First-principles data

## Ru/a-Al$_2$O$_3$/Ru junction with (0001)-oriented electrodes, model's 10 Ru atoms bonded to nine Ru and one Al in the electrode in a stack
PBEsol on r2SCAN geometries results
remark: atoms' shifts narrowly missed their lab check; one small model of the interface; the stack has a lower, rebuilt form
average Ru 3d core-level shift in the initial-state approximation, relative to the mean binding energy inside the electrode: -0.33 eV
lowest initial-state Ru 3d chemical shift referenced to the mean peak position inside the electrode: -0.42 eV
highest Ru 3d binding energy shift without final-state screening, with zero at the mean line in the electrode interior: -0.22 eV